Calculated properties

Crystal; Case; Theory; Remark; Segregation energy E_seg, referenced to the lowest-energy site in bulk Mo (negative means segregation is favorable) [eV]
interstitial C at the asymmetric 33.6° grain boundary (-2 -13 5)/(-3 -3 2) (Σ33) in bcc Mo; site ranked 40 of 76 from the most stable by a learned potential, 0.72 solute atoms per nm²; r²SCAN; not checked against measurements; -1.02